HSE06 gives HfO2 in the polar orthorhombic Pca2_1 structure with La replacing 6.25% and Ce replacing 3.12% of the cations, charge-balanced by vacancies on 1.56% of the O sites (stress-free, one quasi-random Hf29La2CeO63 cell, single domain, axis 1 the long one and 3 along the polarization as counted from fluorite) (remark: not checked against measurements) a piezoelectric strain coefficient d33 of -2.2 pm/V, a piezoelectric strain coefficient d31 of -4.2 pm/V, a piezoelectric strain coefficient d32 of -1.5 pm/V, a piezoelectric strain coefficient d15 of -4.8 pm/V, a piezoelectric strain coefficient d24 of 5.6 pm/V and a clamped-film piezoelectric coefficient d33,f along c of -3.76 pm/V.
r2SCAN predicts that yttrium-doped wurtzite Ga0.75Sc0.25N (12.5% of cation sites) (stress-free, one quasi-random Ga30Sc12Y6N48 cell, single domain) (remark: the same calculation in r2SCAN+rVV10 missed its lab check) has a piezoelectric strain coefficient d33 of 19.4 pm/V, a piezoelectric strain coefficient d31 of -7.4 pm/V, a piezoelectric strain coefficient d15 of -3.2 pm/V and a clamped-film piezoelectric coefficient d33,f along c of 10.63 pm/V.
LDA predicts that gallium-doped wurtzite Al0.83Sc0.17N (33.3% of cation sites) (stress-free, one quasi-random Al24Ga16Sc8N48 cell, single domain) (remark: the same calculation in r2SCAN+rVV10 missed its lab check) has a piezoelectric strain coefficient d33 of 8.7 pm/V, a piezoelectric strain coefficient d31 of -3.6 pm/V, a piezoelectric strain coefficient d15 of -3.6 pm/V and a clamped-film piezoelectric coefficient d33,f along c of 5.63 pm/V.
r2SCAN gives Gd- and F-doped o-ZrO2 (Pca2₁), Gd on 6.25% of cation sites and F on 3.12% of anion sites (stress-free, one quasi-random Zr30Gd2O62F2 cell, single domain, axis 1 the long one and 3 along the polarization as counted from fluorite) (remark: not checked against measurements) a piezoelectric strain coefficient d33 of -1.9 pm/V, a piezoelectric strain coefficient d31 of -3.9 pm/V, a piezoelectric strain coefficient d32 of -2.6 pm/V, a piezoelectric strain coefficient d15 of -3.7 pm/V, a piezoelectric strain coefficient d24 of 9.4 pm/V and a clamped-film piezoelectric coefficient d33,f along c of -3.82 pm/V.
LDA gives polar orthorhombic (Pca21) ZrO2 with Dy on 6.25% of the cation sites and compensating vacancies on 1.56% of the O sites (stress-free, one quasi-random Zr30Dy2O63 cell, single domain, axis 1 the long one and 3 along the polarization as counted from fluorite) (remark: not checked against measurements) a piezoelectric strain coefficient d33 of -3.6 pm/V, a piezoelectric strain coefficient d31 of 0.8 pm/V, a piezoelectric strain coefficient d32 of -3.4 pm/V, a piezoelectric strain coefficient d15 of -1.0 pm/V, a piezoelectric strain coefficient d24 of 9.6 pm/V and a clamped-film piezoelectric coefficient d33,f along c of -4.52 pm/V.
r2SCAN gives strontium-doped wurtzite ZnO (25% of cation sites) (stress-free, one quasi-random Zn36Sr12O48 cell, single domain) (remark: the same calculation in r2SCAN+rVV10 missed its lab check; uncertain, as one strain is very soft) a piezoelectric strain coefficient d33 of 23.8 pm/V, a piezoelectric strain coefficient d31 of -12.2 pm/V and a piezoelectric strain coefficient d15 of -21.6 pm/V.
HSE06 predicts that magnesium-doped wurtzite BeO (8.33% of cation sites) (stress-free, one quasi-random Be44Mg4O48 cell, single domain) (remark: not checked against measurements) has a piezoelectric strain coefficient d33 of 2.1 pm/V, a piezoelectric strain coefficient d31 of -0.9 pm/V, a piezoelectric strain coefficient d15 of -0.6 pm/V and a clamped-film piezoelectric coefficient d33,f along c of 1.59 pm/V.
r2SCAN+rVV10 gives wurtzite-structure AlN containing 12.5 at.% boron and 12.5 at.% lanthanum relative to total cations (stress-free, one quasi-random Al36B6La6N48 cell, single domain) (remark: this method missed its lab check; uncertain, as one strain is very soft) a piezoelectric strain coefficient d33 of 8.2 pm/V, a piezoelectric strain coefficient d31 of -3.2 pm/V and a piezoelectric strain coefficient d15 of -9.0 pm/V.